Calculated properties

Within r2SCAN meta-GGA, Y6MnGe2S14 in P3, No. 143 is found to have a sulfur 3p occupation number per atom of 4.7 and a barycentre of the filled part of the S 3p band referenced to the valence band edge Ev of -2.92 eV.

C9H11NOS in P-1 was studied in r2SCAN+rVV10, where its Vzz at the O nucleus equals -15.6 ×10²¹ V/m², its EFG asymmetry parameter η at the O site equals 0.18, its absolute value of the nuclear quadrupole coupling constant of oxygen equals 9.64 MHz, its O NQR frequency ν_NQR (highest line) equals 2.87 MHz, its Vzz at the N nucleus equals -7.65 ×10²¹ V/m² and its EFG asymmetry parameter η at the N site equals 0.44.

Within r2SCAN meta-GGA, Ni6ZnGa5 in Cmmm, No. 65 is found to have a small-sphere absorption in water over the 400–700 nm range of 24 μm²/μm³ and a small-sphere absorption in water over the 700–1350 nm range of 8.9 μm²/μm³.

Within r2SCAN meta-GGA, Th2PON in P3m1, No. 156 is found to have a thorium 6d occupation number per atom of 1.9, a barycentre of the filled part of the Th 6d band referenced to the valence band edge Ev of -3.17 eV, a thorium 5f occupation number per atom of 0.6, a barycentre of the filled part of the Th 5f band referenced to the valence band edge Ev of -1.78 eV, a phosphorus 3p occupation number per atom of 3.8 and a barycentre of the filled part of the P 3p band referenced to the valence band edge Ev of -1.12 eV.

Within r2SCAN meta-GGA, FeNi2Cu in I4/mmm, No. 139 is found to have a colour parameter L* of 85, an a* coordinate in CIELAB color space of 1, a b* coordinate in CIELAB colour space of 0.00 and a chroma C* of 1.

CsEr2Cu3Se5 in Cmcm, No. 63 was studied in r2SCAN meta-GGA, where its electron band mass equals 0.57 m₀.

Within r2SCAN+U, LiMn(HPO4)2 in P2_12_12, No. 18 is found to have a manganese 3d occupation number per atom of 4.8, a barycentre of the filled part of the Mn 3d band referenced to the valence band edge Ev of -3.73 eV, a hydrogen 1s occupation number per atom of 0.4, a barycentre of the filled part of the H 1s band referenced to the valence band edge Ev of -8.25 eV, a phosphorus 3p occupation number per atom of 1.1 and a barycentre of the filled part of the P 3p band referenced to the valence band edge Ev of -6.06 eV.

Within r2SCAN meta-GGA, CaPd4CuGa2 in R-3m, No. 166 is found to have an unscreened free-electron (Drude) plasma energy of 5.71 eV, a minimum unscreened ħω_p over polarizations of 4.51 eV, a ħω of the lowest plasmon of 11.84 eV, a localized surface plasmon resonance quality factor −ε1/ε2 at 633 nm of 0.38, a solar absorptance at zero transmittance of 34 % and a visible light transmission (VLT) through a 10 nm film of 34 %.

CsRb2Tl3Br6 in C2/m, No. 12 was studied in r2SCAN + SOC, where its r2SCAN band gap with spin-orbit coupling equals 3.30 eV.

Cu8Au3 in C2/m, No. 12 was studied in r2SCAN meta-GGA, where its bare plasma frequency ωpl equals 7.93 eV, its square root of the mean-square Fermi velocity equals 10.6 ×10⁵ m/s, its resistivity–mean free path product (ρλ) equals 8.46 ×10⁻¹⁶ Ω m², its minimum unscreened plasma frequency equals 7.75 eV, its largest principal value of ωp equals 8.11 eV and its figure of merit ρλ along the optimal transport axis equals 8.07 ×10⁻¹⁶ Ω m².

Pd2CuAl in P4/mmm, No. 123 was studied in r2SCAN meta-GGA, where its modulus of rigidity (G) equals 73.5 GPa, its elastic modulus equals 194 GPa, its Poisson's ratio σ equals 0.32, its mass density equals 9.28 g/cm3, its hydrostatic bulk modulus equals 176 GPa and its universal elastic anisotropy index equals 0.98.

K8Sb2Po in Immm was studied in r2SCAN+rVV10, where its volume equals 39.8 Å^3/atom.

Within r2SCAN meta-GGA, WCoRuIr in Pmmm, No. 47 is found to have a colour parameter L* of 86, an a* coordinate in CIELAB color space of 0.00, a b* coordinate in CIELAB colour space of 3 and a chroma C* of 3.

MgSc2HfS6 in R3, No. 146 was studied in r2SCAN meta-GGA, where its bulk modulus divided by modulus of rigidity equals 2.22, its P-wave velocity VP equals 5.93 km s⁻¹, its vt equals 3.14 km s⁻¹, its average sound velocity equals 3.51 km s⁻¹, its Debye temperature equals 379 K and its theoretical minimum κL equals 0.89 W/m-K.

Ca2AmNbO6 in Pc, No. 7 was studied in r2SCAN meta-GGA, where its computed bandgap energy equals 0.56 eV.

Within r2SCAN+U+rVV10, Cr2AmF12 in P-1 is found to have a modulus of the Cr atomic spin moment with SO coupling of 1.52 μ_B, a modulus of the Am atomic spin moment with SO coupling of 4.42 μ_B and a net spin magnetic moment including spin–orbit interaction of 8.83 μB per formula unit.